Computed values

With DD-PBE0 on HSE06 geometries, we obtain for titanium incorporated on the germanium sublattice (Ti$_{Ge}$) in hexagonal germanium(IV) oxide (charge +1, spin 1/2, about C1 symmetry, nucleus: Ge with 4 O at 1.73 to 1.75 Å, 3.64 Å from the atom with the most spin) (remark: a lower, rearranged state exists; the isotropic part lacks core polarization) an isotropic ⁷³Ge hyperfine constant of 0.84 MHz and an anisotropic ⁷³Ge hyperfine coupling constant b (A∥ = a + 2b) of -0.05 MHz.
With harmonic transition-state theory on RPBE//rev-vdW-DF2, we obtain for the reaction IrCp(CO)2* → Ir(cyclo[CCHCHCHCH])(CO)2* + H* on Ir(211) precovered with 7.7 O per nm² (1.82 nm² cell) (remark: may be too fast, as any rise to the separated fragments isn't counted; further bonds break past the saddle) a log10 of the probability of reaction per impinging gas molecule at 300 °C, provided the layer does not block it of -18.0.
Calculations on the reaction TaCp2* → Ta(Cp)* + (Cp)* on N-terminated ε-TaN(10-11) with harmonic transition-state theory on rev-vdW-DF2 (remark: this method missed its lab check on barriers; only an estimate, as no saddle converged) yield a decadic logarithm of the forward rate coefficient in s⁻¹ at 200 °C of 3.3, a decadic logarithm of the forward rate coefficient in s⁻¹ at 300 °C of 5.1, a decadic logarithm of the forward rate coefficient in s⁻¹ at 400 °C of 6.3 and a log10(k$_{rev}$/s⁻¹) at 300 °C, per site at unit coverages of 2.1.
Calculations on C migration by the interstitial mechanism in WSi2 (space group I4/mmm) (at the highest saddle for diffusion within the (001) plane, C next to 2 Si and 2 W, host Si displaced off the lattice sites) with DFT (r2SCAN) (remark: rough, from a coarse k-mesh) yield a relaxation volume ΔV$_{rel}$ of 11.7 Å³.